reactant complex of the gas-phase oxygen transfer Ru(CH3)Cp(CO) + N2O → RuO(CH3)Cp(CO) + N2, singlet by PW6B95-D3(BJ)//ωB97X-D3(BJ) (remark: not checked against measurements) => ΔH(298 K) relative to separated reactants -20.7 kJ/mol
prereaction complex for gas-phase formation of Hf(CH3S)I3 and HI from HfI4 and CH3SH by protonolysis, singlet by PBE0-D3(BJ)//ωB97X-D3(BJ) (remark: not checked against measurements) => ΔH(298 K) relative to separated reactants -61.7 kJ/mol
reactant complex (RC) for the insertion reaction AlF3 + SiHCl → Al(SiHClF)F2 in the gas phase, singlet by r2SCAN-D4//ωB97X-D3(BJ) (remark: not checked against measurements) => ΔH(298 K) relative to separated reactants -137.0 kJ/mol
the product complex of the gas-phase reaction Hf(CH3O)(MeCp)2(CH3) + SiH(NH2)3 → HfH(MeCp)2(CH3) + Si(NH2)3(OCH3), singlet; second reactant: a molecular model of a hydride on nitride; surface modeled: silicon nitride by ωB97M-V//ωB97X-D3(BJ) (remark: not checked against measurements) => ΔH(298 K) relative to separated reactants -4.8 kJ/mol